Calculated properties

The reaction O-SiH2(NEt2)* + NH2 → O-SiH2(NEtCHMe)* + NH3 (hydrogen abstraction by a radical; following O-H* + SiH2(NEt2)2 → O-SiH2(NEt2)* + HNEt2; the grafted Si is bonded to one O of the surface) on OH-terminated α-cristobalite SiO₂(101) with 4.9 OH nm⁻² as single silanols (computational cell spanning 1.63 nm^2) was studied in r2SCAN+rVV10 (remark: not checked against measurements; depends by tenths of an eV on whether the radical is hydrogen-bonded; depends on whether the radical takes a hydrogen bond), where its activation barrier (from the adsorbed state) equals 0.07 eV, its transition-state energy (relative to the separated reactants) equals -0.08 eV, its reverse barrier (from the adsorbed products) equals 0.77 eV and its overall barrier (largest rise from any state to a later one, desorption included) equals 0.16 eV.

A surface O atom (bonded to H, Zn and Ga; donating an H bond to O; 0.5 Å below the adsorbate-free surface's top heavy atom) beside reacted MeOH (split into CH3O (on Ga) and H (on O)) on amorphous InGaZnO₄ bearing 6.9 OH groups per square nanometer (adsorbate coverage of 0.86 per nm²) was studied in PBEsol ΔSCF on r2SCAN+rVV10 geometries (remark: its lab check passed, but had no case like this; one small patch, and a learned potential made the glass; the surface is metastable, as it has a lower form; other products may be lower), where its core-level O 1s binding energy (from the vacuum level of the adsorbate-free surface, calibrated to one measured line) equals 536.21 eV and its core-level O 1s binding-energy shift (relative to the substrate's own line) equals 1.57 eV.

An H atom (of a hydroxyl; nearest O at 0.979 and 2.14 Å; its O has Ga at 2.04 Å (which has 5 O), In at 2.28 Å (5 O), In at 2.34 Å (6 O)) at interstitial H (charge +1; as a hydroxyl; nearest metals Ga at 2.5 Å, Zn at 2.6 Å, In at 2.7 Å, In at 2.9 Å and In at 3.1 Å) in amorphous In-Ga-Zn oxide (In:Ga:Zn = 3:1:1) was studied in HSE06 on r2SCAN geometries (remark: such values missed their lab check, which had only other elements; a learned potential made the glass), where its quadrupole coupling C_Q of ²H equals 0.257 MHz and its field-gradient asymmetry η equals 0.06.

Within rev-vdW-DF2, the reaction Al(CH3)3Cl* + MoCl4* → Al(CH3)2Cl* + Mo(CH3)Cl4* on Mo(110) (remark: this method missed its lab check; a pose with a barely broken bond is lower; only an estimate, as no saddle converged; a reactant or product has no intact minimum; the top lies below the separated reactants or products) is found to have an activation barrier from the separately adsorbed reactants of -0.50 eV.

Within r2SCAN, the hcp Ru(0001)/fcc Rh(111) interface (listed from the bottom up, strained by up to 0.3%, each crystal's close-packed rows turned from the last one's by 22°) (remark: an idealized interface) is found to have an interlayer spacing (between the lower Ru and the upper Rh) of 2.14 Å and a shortest Ru-Rh distance (between the lower Ru and the upper Rh) of 2.61 Å.

Within TASK, interstitial H near the SiO₂/Si₀.₇₅Ge₀.₂₅(110) interface, with the Si₀.₇₅Ge₀.₂₅ strained to Si (0.6 Å into the Si0.75Ge0.25 from interface 2, bonded to 1 O at charge +1, bonded to 1 Si at charge -1) (remark: one site in one model; its depth differs with its charge; the same calculation in HSE06 missed its lab check) is found to have an effective correlation energy U (charge 0) of -0.35 eV.

Within B2GP-PLYP-D3(BJ)//ωB97X-D3(BJ), the gas-phase dissociation Nb(NtBu)F3 → NbF3 + NtBu (remark: not checked against measurements; a ground state's spin is unsure) is found to have a bond dissociation energy at 0 K of 6.02 eV.

one titanium atom incorporated on the platinum sublattice of PtSi at 1.0 Å below the silicon-terminated (011) face (lattice constants ordered b < a < c) was studied in r2SCAN+rVV10 on rescaled rev-vdW-DF2 geometries (remark: the same calculation in rev-vdW-DF2 missed its lab check on pure metals), where its substitution energy (Ti taken from solid Ti, Pt returned to solid Pt) equals 0.58 eV and its segregation energy (from the like site 4.0 Å deep, negative if this site is favored) equals 0.26 eV.